With r2SCAN+rVV10, we obtain for monoclinic ZrO$_2$ (P21/c) missing 4.69% of its O atoms, with the resulting vacancies uncompensated (no applied stress or strain, modeled with a Zr$_{32}$O$_{61}$ cell) a mean Z* of Zr of 5.15 e and a mean Z* of O of -2.70 e.
With r2SCAN+rVV10, we obtain for monoclinic (P21/c) HfO2 with Zr on 75% of the cation sites, with the dopants filling adjacent cation planes in turn, normal to the polar phase's c axis (stress-free, Zr24Hf8O64 cell) a mean Z* of Zr of 5.27 e, a mean Z* of Hf of 5.23 e and a mean Z* of O of -2.63 e.
With r2SCAN+rVV10, we obtain for tetragonal (P42/nmc) ZrO2 (clamped to the polar phase's (001) plane at 0% biaxial strain, in its own lowest orientation) a mean Z* of Zr of 5.43 e and a mean Z* of O of -2.72 e.
Calculations on N-doped tetragonal (P42/nmc) ZrO$_2$ with N on 3.12% of anion sites and charge-compensating O vacancies on 1.56% of O sites (no applied stress or strain, modeled with a Zr$_{32}$O$_{61}$N$_2$ cell) with r2SCAN+rVV10 yield a mean Z* of Zr of 5.43 e, a mean Z* of O of -2.74 e and a mean Z* of N of -3.38 e.
With r2SCAN+rVV10, we obtain for tetragonal ZrO$_2$ (P42/nmc) whose O sites are 3.12% vacant, uncompensated (Zr$_{32}$O$_{62}$ cell, energetically most favorable orientation of this phase when held to the polar phase's (111) plane at -2% equibiaxial strain) a mean Z* of Zr of 5.32 e and a mean Z* of O of -2.75 e.
With r2SCAN+rVV10, we obtain for monoclinic ZrO$_2$ (P21/c) missing 6.25% of its O atoms, with the resulting vacancies uncompensated (no applied stress or strain, modeled with a Zr$_{32}$O$_{60}$ cell) a mean Z* of Zr of 5.09 e and a mean Z* of O of -2.71 e.
Calculations on polar orthorhombic (Pca21) ZrO2 with S on 6.25% of the anion sites (no applied stress or strain, modeled with a Zr$_{32}$O$_{60}$S$_4$ cell) with r2SCAN+rVV10 yield a mean Z* of Zr of 5.38 e, a mean Z* of O of -2.73 e and a mean Z* of S of -2.06 e.